Calculated properties

1. In(acac)3 adsorbed on hydroxylated bixbyite In2O3(111), with 3.4 bridging OH per nm², not dissociated, surface concentration 0.56E14 cm-2: r2SCAN+rVV10 (remark: partly dissociated, with a bond stretched by over 18%; a bond of the surface opens) largest change in C-O bond length on adsorption 0.144 Å, largest change in C-C bond length on adsorption 0.106 Å